DFT results

HfGeSi2O8 (I-4m2) / r²SCAN / atomic volume: 10.1 A^3/atom
anti-CdCl2-type Cs2O (R-3m), N substituting for O, 25% N / GGA-PBE / calculated HOMO-LUMO gap: 0.123 eV